DFT results

With TASK, we obtain for O-vacancy defect near the interface of an amorphous Al2O3 film on amorphous SiO2 (mixed Al/Si coordination (1 Al, 1 Si), 0.6 Å inside a-Al2O3 from interface 1) (remark: one site in one model; shallow levels aren't counted; a lower structure may be missing) an equilibrium trap charge state with EF at Ev of a-Al2O3 of 2 e and a charge state of lowest formation energy at the conduction band minimum of amorphous Al2O3 of 0.00 e.